Computed values

[DFT (r2SCAN)] TiVO4 [I4_1md], substitutional arsenic impurity at the oxygen site (As_O) (next to 1 Ti and 2 V), 1 in 24: average DOS within approximately ±0.4 eV of the Fermi level = 0.217 states/eV per atom, spin polarization around the Fermi energy = 98.99 %, net μ_spin per cell = 9 μB, largest atomic spin magnetic moment = 1.470 μB